First-principles data

r2SCAN meta-GGA gives the (0001) facet of Ta2Zr3Si3C (space group P63/mcm) a surface energy of 2.5 J/m².
r2SCAN meta-GGA predicts that TiGaTe2 (space group P63/mmc) has a formation energy of -0.5 eV per atom.